Q: What does r2SCAN+U give for Ba2YCoO5 (space group P2_1/c)?
A: The field gradient Vzz (Y) is 9.32 ×10²¹ V/m², the field gradient's asymmetry (Y) is 0.26, the field gradient Vzz (Co) is -11.9 ×10²¹ V/m², the field gradient's asymmetry (Co) is 0.57, the quadrupole coupling size (Co) is 121 MHz and the highest NQR line (Co) is 25.1 MHz.

Q: What does r²SCAN give for Ba2Pd3AuGe4 (space group P-4m2)?
A: The plasma frequency is 4.29 eV, the rms Fermi velocity is 5.49 ×10⁵ m/s, the resistivity times mean free path is 15.5 ×10⁻¹⁶ Ω m², the lowest plasma frequency is 2.50 eV, the highest plasma frequency is 4.94 eV and the resistivity times mean free path along best axis is 11.6 ×10⁻¹⁶ Ω m².

Task: estimate the r²SCAN result for Ba6Mg5Zn (space group Cmmm).
Answer: absorption of a small sphere in water (400 to 700 nm) 29 μm²/μm³ and absorption of a small sphere in water (700 to 1350 nm) 11 μm²/μm³

Task: estimate the r2SCAN+rVV10 result for Ba2(CN2)ICl (space group Cm).
Answer: distance to the next valence band 0.00 eV

Task: estimate the r2SCAN+rVV10 result for La3TiBi5 (space group P63/mcm).
Answer: formation energy -0.97 eV/atom

Task: estimate the r²SCAN result for Hf3GeP2 (space group Immm).
Answer: states at Fermi level with spin-orbit coupling 0.35 per eV per atom

Q: What does r2SCAN+rVV10 give for Sr3LaY2Te6 (space group C2/m)?
A: The calculated band gap with spin-orbit coupling is 0.00 eV.

Q: What does r²SCAN give for Y3Sc3NiTe2 (space group P-62m)?
A: The calculated band gap is 0.00 eV.